DFT results

formula	space group	method	formation energy [eV per atom]
LiHSe	R-3	PBE	-0.64
Ni₂Ga₃Sb₂	R3̄m	PBE	-0.21
(SCl₂)(POCl₃)	P1̄	r²SCAN+rVV10	-0.87
perovskite NdTiO₂N	-	PBE	-2.58